With r2SCAN, we obtain for one S atom captured by the C monovacancy in titanium carbide (Fm3̄m, cubic) (S adjacent to 6 Ti) a closest S-Ti contact of 2.31 Å and a d(S–V_C) with the vacancy at the nearest ideal C site of 0.00 Å.